Crystal & Case & Method & N↑ − N↓ in the atom's Voronoi cell [electrons] \\
\hline
diamond cubic elemental silicon & hydrogen–gold defect pair ($\mathrm{H_{i}}$–$\mathrm{Au_{Si}}$), charge +1, spin 1/2, about C1 symmetry, nucleus: Si with 4 Si at 2.35 to 2.36 Å, 3.8 Å from the atom with the most spin & DD-PBE0 on HSE06 geometries & 0.032 \\
4H-carborundum & carbon–phosphorus defect pair ($\mathrm{C_{i}}$–$\mathrm{P_{Si}}$), 4H polytype, charge +1, spin 1, on the hexagonal site of Si, about Cs symmetry, nucleus: C with 4 Si at 1.85 to 1.89 Å, 2.73 Å from the atom with the most spin, mean of 2 alike & r2SCAN on HSE06 geometries & 0.038 \\